We ran r2SCAN on the (110) surface of Ag2Ga2Se3S (C2) and found that its surface energy is 0.37 J/m2. We ran r²SCAN+rVV10 on TlNaS3 (#8) and found that its bulk modulus is 24 GPa. When the HfSc2N (103) surface (#71) is calculated with r²SCAN+rVV10, the surface energy is 1.69 J/m2. We ran r²SCAN+U on NiMgSi2O6 (#15) and found that its volume is 10.7 Å³/atom.